Crystal, Symmetry, System, Functional, Result
monoclinic ZrPt2S2Se4, "Cm, #8", "nanosheet, 4-layer", PET-MAD-S 1.6+D3(BJ) (machine-learned potential), cleavage energy 0.47 J/m²
Ca2Zn7In, P-4m2, "Ni substituting for Zn (site 3 of 5), 7.14% Ni", r2SCAN, density of states within about 0.4 eV of the Fermi level 0.452 states/eV per atom